DFT results

formula & system & method & remark & result \\
\hline
near-surface H out-diffusion in Mo(100) & 1.3 hydrogen atoms per square nanometer, reaching the best surface site from the best buried site no deeper than 2.15 Å & BEEF-vdW on rescaled rev-vdW-DF2 geometries & the same calculation in rev-vdW-DF2 missed its lab check & overall activation barrier E$_{a}$ (not ZPE-corrected) 0.12 eV \\
ZnF2(110) & ligand transfer F* + Hacac → acac* + HF, which hands acac to a top Zn atom (originally bonded to 5 F), 1.65 nm² cell & HSE06-D3(BJ)//r2SCAN+rVV10 & r2SCAN+rVV10 missed its lab check on barriers; a lower path may exist; the product has a lower form & maximum energy climb along the path through desorption, from any state to a later one 1.70 eV \\
OH-terminated a-SiO$_{2}$, 4.1 OH/nm² & etch step (*O)SiF3 + HF(g) + NH3(g) → *OH + NH3(g) + SiF4(g) (HF breaking the last Si-O back bond, with NH3 as the proton's relay; once the site has reacted with 1 HF), site with one Si atom initially bonded to three F (1.56, 1.57, 1.57 Å) and one O (1.59 Å), 1.45 nm² surface cell & rev-vdW-DF2//r2SCAN+rVV10 & r2SCAN+rVV10 missed its lab check on barriers; a barrierless path may exist; a better way to the gas may need less; a higher saddle may lie on the way; one patch of a glass that a learned potential made; one site of one small amorphous model; the saddle covers only a later part of the step; the surface is metastable, as it has a lower form & maximum energy climb along the path through desorption, from any state to a later one 1.59 eV \\
near-surface B out-diffusion in Nb(110) & 1.6 boron atoms per square nanometer, reaching the best surface site from the best buried site no deeper than 2.15 Å & r2SCAN+rVV10 on rescaled rev-vdW-DF2 geometries & not checked against measurements & overall activation barrier E$_{a}$ (not ZPE-corrected) 0.95 eV \\
outward diffusion of N at the Rh(100) surface & the most weakly bound atom of an adsorbed layer of 10.4 N atoms/nm² (6 per cell), with the others left on the surface, from its most stable site 2.15 to 4.3 Å deep to that up to 2.15 Å deep & rev-vdW-DF2 & not checked against measurements; a whole plane shifted sideways, so it may depend on the slab's size & overall activation barrier E$_{a}$ (not ZPE-corrected) 0.72 eV; zero-point vibrational energy (ZPVE) correction to the barrier height -0.01 eV; pre-exp. factor (300 °C) 6.7e+12 s⁻¹ \\
diffusion of Cl toward the bulk at the Al/Ru-terminated RuAl(110) surface & 1.3 chlorine atoms per square nanometre, from its most stable site on the surface to its most stable site 2.15 to 4.3 Å down & rev-vdW-DF2 & not checked against measurements; the saddle leads to a state with a displaced host atom & overall activation barrier E$_{a}$ (not ZPE-corrected) 6.39 eV; zero-point vibrational energy (ZPVE) correction to the barrier height 0.01 eV; pre-exp. factor (300 °C) 1.2e+12 s⁻¹ \\
AlN(0001) with a mixed 3:1 OH:H$_{2}$O termination covering all outermost Al atoms & etch step *Al + *OH + HBr(g) → *Al-Br + H2O(g) (HBr turning OH into H2O), 1.00 nm² supercell & r2SCAN+rVV10 & not checked against measurements; a higher saddle may lie on the way; includes a rearrangement after desorption; other bonds change too; the polar slab has an unscreened field; the saddle covers only a later part of the step; the saddle may be that of another motion; the surface is metastable, as it has a lower form & overall activation barrier including desorption (largest uphill energy difference from any state to a later one) 0.60 eV \\
amorphous HfO$_{2}$ with 6.7 F/nm² & ligand transfer F* + SiHCl(CH3)2 → Cl* + SiHF(CH3)2, which hands Cl to a top Hf atom (originally bonded to 5 F and 1 O), surface unit cell of 1.19 nm² & rev-vdW-DF2//r2SCAN+rVV10 & r2SCAN+rVV10 missed its lab check on barriers; a higher saddle may lie on the way; a more strongly bound state lies off this path; one patch of a glass that a learned potential made; the barrier may be largely the molecule's release from another site; the surface is metastable, as it has a lower form & maximum energy climb along the path through desorption, from any state to a later one 1.02 eV \\
hydrogen-terminated Ge(110) surface & reaction GeH3(g) + H* → GeH4(g) (abstraction by a radical) at a surface Ge atom, surface cell area 1.36 nm² & HSE06-D3(BJ)//r2SCAN+rVV10 with a ωB97M-V cluster correction & r2SCAN+rVV10 missed its lab check on barriers; no saddle was found & overall barrier height, largest energy difference between any state and a later, higher one, counting desorption 0.22 eV \\
diffusion of O toward the bulk at the Si/Ti-terminated Ti$_{5}$Si$_{3}$(0001) surface & θ_O = 2.1 atoms/nm², lowest surface minimum → lowest subsurface minimum ≤ 2.15 Å deep & rev-vdW-DF2 & not checked against measurements & overall activation barrier E$_{a}$ (not ZPE-corrected) 1.13 eV; zero-point vibrational energy (ZPVE) correction to the barrier height -0.01 eV; pre-exp. factor (300 °C) 5.9e+12 s⁻¹ \\
fluorinated bixbyite Y$_{2}$O$_{3}$(111), with 9.3 F per nm² & etch step *YF3 + *O + HF(g) + HF(g) → *YF3-F + *O-H + HF(g) (HF splitting its H-F bond over YF3 and O, with a second HF as the proton's relay), 1.94 nm² supercell & RPBE//r2SCAN+rVV10 & not checked against measurements; a better way to the gas may need less; the surface has many forms, and lower ones may exist & overall activation barrier including desorption (largest uphill energy difference from any state to a later one) 1.56 eV \\
GaN(0001) with 0.75 ML Cl (relative to top-layer Ga) & ligand transfer Cl* + Hacac → acac* + HCl, which hands acac to a top Ga atom (originally bonded to 3 N and 2 Cl), surface unit cell of 1.05 nm² & HSE06-D3(BJ)//r2SCAN+rVV10 & r2SCAN+rVV10 missed its lab check on barriers; a higher saddle may lie on the way; includes a rearrangement after desorption; other bonds change too; the polar slab has an unscreened field & maximum energy climb along the path through desorption, from any state to a later one 0.92 eV \\
anatase TiO$_{2}$(001) ALD starting surface with 4.7 terminal hydroxyls (OH) per nm² & reaction O-H* + O-Ti(OH)3* → (O)2Ti(OH)2* + H2O (condensation; following O-H* + TiCl4 → O-TiCl3* + HCl and then O-TiCl3* + H2O → O-TiCl2(OH)* + HCl and then O-TiCl2(OH)* + H2O → O-TiCl(OH)2* + HCl and then O-TiCl(OH)2* + H2O → O-Ti(OH)3* + HCl; the grafted Ti is bonded to two O of the surface), surface cell area 1.28 nm² & rev-vdW-DF2//r2SCAN+rVV10 & not checked against measurements; the path ends above the lowest product, and the step's own rise may be far lower & overall barrier height, largest energy difference between any state and a later, higher one, counting desorption 1.72 eV \\
outward diffusion of P at the Si-terminated IrSi(011) surface & axes b < a < c, 1.3 P atoms/nm², from its most stable site up to 2.15 Å deep to that on the surface & BEEF-vdW on rescaled rev-vdW-DF2 geometries & not checked against measurements; a host atom moved far off its site; metastable, as a structure with a displaced host atom lies over 1 eV lower; a lower route may have been missed; the saddle leads to a state with a displaced host atom & overall activation barrier E$_{a}$ (not ZPE-corrected) 0.22 eV \\
hydroxylated α-Al$_{2}$O$_{3}$(0001) with 15.3 bridging OH/nm² & reaction O-H* + (O)2HfCl2* → (O)3HfCl* + HCl (later ligand exchange; following O-H* + HfCl4 → O-HfCl3* + HCl and then O-H* + O-HfCl3* → (O)2HfCl2* + HCl; the grafted Hf is bonded to two O and one OH of the surface), surface cell area 1.37 nm² & ωB97M-V//r2SCAN+rVV10 & r2SCAN+rVV10 missed its lab check on barriers; a lower path may exist; may be largely strain; the path ends above the lowest product, and the step's own rise may be far lower; the saddle may be that of another motion & overall barrier height, largest energy difference between any state and a later, higher one, counting desorption 2.44 eV \\
amorphous InGaZnO4 with 6.9 OH per nm² & reaction O-Zr(C5H5)(NMe2)2* + H2O → O-Zr(C5H5)(NMe2)(OH)* + HNMe2 (co-reactant's ligand exchange; following O-H* + ZrCp(NMe2)3 → O-Zr(C5H5)(NMe2)2* + HNMe2; the grafted Zr is bonded to two O of the surface), 1.16 nm² cell & rev-vdW-DF2//r2SCAN+rVV10 & r2SCAN+rVV10 missed its lab check on barriers; a higher saddle may lie on the way; a lower path may exist; one patch of a glass that a learned potential made; the path ends above the lowest product, and the step's own rise may be far lower; the saddle may be that of another motion & overall barrier height, largest energy difference between any state and a later, higher one, counting desorption 1.59 eV \\